First-principles data

When the osmium tin sulfide OsSnS (space group Pmn2₁) is calculated with HSE06@PBE, the calculated direct band gap is 1.542 eV.
When V₂Sr₅SbO₁₀ (space group Cm) is calculated with PBE+U, the largest local magnetic moment (spin contribution) is 1.780 μB.